Computed values

Calculations on Na3LiNb4O12 [R3, no. 146] with rSCAN (remark: doubtful: it includes the strain energy of another functional's geometry) yield an alloy formation enthalpy from the R3c parent compounds LiNbO3 and NaNbO3 of 12.51 meV atom⁻¹.